orthorhombic CaPd6In5 [No. 65] by DFT (r2SCAN) → elastic stiffness C11 181 GPa, elastic stiffness C12 64.6 GPa, elastic stiffness C13 100 GPa, elastic stiffness C22 173 GPa, elastic stiffness C23 103 GPa, elastic stiffness C33 141 GPa
tetragonal ordered Ta0.5Nb0.5Ir3 [No. 123] by DFT (r2SCAN) → ε_1 at 633 nm 26, imaginary part of the dielectric function at 633 nm 36
trigonal RbKUCl6 [No. 163] by r²SCAN+U → theoretical electronic band gap 1.9 eV
monoclinic C6H4N2Se [No. 14] by r²SCAN+rVV10 → E(VB) − E(VB−1) 0.00 eV
tetragonal Sc2Mg2Ag2AuTl [No. 115] by DFT (r2SCAN) → cell volume per atom 20 Å3/atom
monoclinic RbTl5Cl6 [No. 12] by r²SCAN+rVV10 → NN Tl–Cl separation 3.17 Å, NN Rb–Cl separation 3.21 Å
monoclinic LiInPaSe3 [No. 11] by r²SCAN+rVV10 → average volume of lithium atoms by Bader partitioning 3.6 Å^3, average volume of indium atoms by Bader partitioning 30.0 Å^3, average volume of protactinium atoms by Bader partitioning 21.7 Å^3, average volume of selenium atoms by Bader partitioning 36.6 Å^3
tetragonal Ni9SnSi2 [No. 123] by DFT (r2SCAN) → elastic stiffness C11 319 GPa, elastic stiffness C12 169 GPa, elastic stiffness C13 168 GPa, elastic stiffness C33 317 GPa, elastic stiffness C44 128 GPa, elastic stiffness C66 129 GPa